Computed values

r2SCAN+U run on monoclinic ZrMoO₄ (space group C2/m, monoclinic) (remark: without LO-TO splitting) finished: highest zone-center phonon frequency = 781 cm⁻¹
r2SCAN+rVV10 run on Ba3Sb2O (space group Pbam) (remark: without LO-TO splitting) finished: highest zone-center phonon frequency = 311 cm⁻¹
r2SCAN+rVV10 run on MgCd4Te5 (space group I-4m2) (remark: without LO-TO splitting) finished: highest zone-center phonon frequency = 271 cm⁻¹
r2SCAN+U run on Rb2Co(H2P2O7)2·2H2O (space group P-1) (remark: without LO-TO splitting) finished: highest zone-center phonon frequency = 3445 cm⁻¹